We ran r2SCAN+D3(BJ)-ATM on Li3Al2GaS6 [C2] (remark: doubtful: it includes the strain energy of another functional's geometry) and found that its excess enthalpy over a mechanical mixture of P-4m2 LiAlS2 and P-4m2 LiGaS2 is 1.615 meV per atom.